Simulation summary

A substitutional S impurity at the O site (SO) in m-HfO2 (on the O site with 3 Hf neighbours at a mean 2.08 Å, net spin 0 μB at charge +6 and 1 μB at charge +5, in a metastable form at charge +6) was studied in r2SCAN meta-GGA (remark: it has rearranged away from the named sites; the same atoms are lower as another defect; one charge is never the lowest (negative U); an unsure charge correction; the host also self-traps holes; such energies were too low in their lab check), where its vertical valence-band-to-defect transition energy, initial charge +6 equals 2.76 eV.